Simulation summary

With PET-OMAD-S (machine-learned potential), we obtain for LiPd (P-6m2) a lowest zone-centre optic mode frequency (negative when imaginary) of 189.4 cm⁻¹.
Calculations on Ge2SiSn (P31m) (+1.5% biaxial strain in the (0001) plane) with GFN1-xTB (tight binding) yield an energy difference ΔE with respect to the unstrained lattice of 3.817 meV per atom and an average in-plane normal stress (+ tensile, − compressive) of 1.641 GPa.
With PBE, we obtain for Al2GaInN4 (Cm) (-0.8% biaxial strain in the (001) plane) a mean atomic volume of 12.0 Å³/atom.
With SevenNet-l3i5+D3(BJ) (machine-learned potential), we obtain for Ag2AlGaS4 (Aem2) a formation energy of -0.63 eV per atom.
Calculations on HfN6Nb5 (P-6m2) with PET-MAD-S 1.6 (machine-learned potential) yield a K0 of 248 GPa.
With GFN1-xTB (tight binding), we obtain for In4GaP4As (Imm2) an arithmetic mean of the Voigt and Reuss shear moduli of 24.49 GPa, an aggregate Young's modulus Y (VRH) of 65.45 GPa, a Poisson's ratio from the Hill-averaged bulk and shear moduli of 0.336, a hardness (Vickers, empirical estimate) of 3.698 GPa, a vL (polycrystal) of 4.601 km/s and a polycrystalline transverse sound velocity of 2.285 km/s.
With PBE, we obtain for Cd2SeTe2Zn (Imm2) an effective mass of electrons of 0.06 m_0.
Calculations on a sheet of WPCl (+4% biaxial strain in its plane) with HSE06@PBE yield a calculated direct gap Eg,dir of 1.276 eV.